compound	space group	case	method	remark	result
N5 Sc4 Y1	I4/m, #87	(1 1 0) surface, 5.1 Å film	LAK	doubtful: it includes the strain energy of another functional's geometry	γ_surf 2.15 J/m²
In5N2P2As	I-4m2	(100) surface, 7.9 Å film	LDA	-	work function φ 4.91 eV
Au1 Cu1 Sn2	P-6m2, #187	Cu(Au)^0 defect, 32-atom cell	PBE	doubtful	mean density of states in a window of roughly ±0.4 eV centred on EF 0.303 states/eV per atom
Hg1 Mg1 Te2	R3m, #160	(11-20) surface, 9.2 Å film	LDA	-	calculated VBM–CBM gap 1.35 eV
C3 Ge1 Si4	Cm, #8	(0 1 0) surface, 8.0 Å film	revPBE	-	ionization potential 4.63 eV
Ge2 La1 Ni2	I4/mmm, #139	(1 0 0) surface, 4.2 Å film	LDA	-	work function φ 4.17 eV
In1 N2 Sc1	R-3m, #166	Mg(In) defect, under +1.6% of biaxial strain in the (0001) plane ({111} on the underlying cubic axes), 1 in 7	PBEsol	-	calculated maximum gap around the Fermi energy 1.928 eV; calculated occupied-unoccupied gap 0.000 eV
TiTaCoAl3	Amm2	(010) surface, 5.5 Å film	r2SCAN	-	nearest-neighbor distance averaged over all atoms 2.598 Å; vertical distance between the film's topmost and bottommost nuclei 3.987 Å; shortest interatomic distance 2.441 Å
Al4 In2 O12 W1	P1, #1	-	PBEsol	-	formation energy per atom -2.44 eV/atom
Se1 Sn1 Te3 W1	C2/m, #12	-	PBEsol	doubtful: the cell and its end members may not have kept one structure	ΔH_mix relative to WSnTe4 (Imma) and WSnSe4 (Imma) 3.7 meV per atom
Hf1 O6 Pb2 Ti1	Pmm2, #25	-	SevenNet-0 (machine-learned potential)	-	average volume per atom 14.0 Å^3/atom
InNbO4	P2/c	Sn substituting for Nb, 1 in 4	AM05+U	-	M_tot per cell 1 μB; max. atomic spin moment ms 0.179 μB
SbNiO3	R3	-	HSE06	-	calculated maximum gap around the Fermi energy 2.893 eV; calculated occupied-unoccupied gap 2.893 eV; max. atomic spin moment ms 1.703 μB
α-SnO	P4/nmm	sheet, 1 layer	r2SCAN+rVV10	-	formation energy per atom -1.34 eV/atom
Al1 As2 In2 P1	P3m1, #156	Cd(In) defect (next to 1 As and 3 P), 1 in 8	PBE	-	substitution energy 0.82 eV
rhombohedral Bi2Se3	R-3m, #166	two-dimensional (2D) nanosheet, 1 layer	LDA	-	ionization potential 5.93 eV